surface reaction H₂O* + O* → 2 OH* on an Rh(111) slab precovered with 11.9 O adatoms per nm², supercell area of 1.01 nm²
functional: RPBE//rev-vdW-DF2
remark: the layer rearranges into a higher form than its reference, and a lower one may exist
activation energy E_a (reference: reactants adsorbed separately): 0.90 eV
activation barrier for the back reaction starting from separately adsorbed products: 0.10 eV
transition-state destabilization relative to the clean surface, both energies referenced to the gas (positive = less stable): 1.64 eV